DFT results

Task: estimate the rev-vdW-DF2 result for h-BN (-3% biaxial strain in the (0001) plane).
Answer: energy relative to the unstrained cell 58.98 meV/atom and mean in-plane stress, positive in tension -37.52 GPa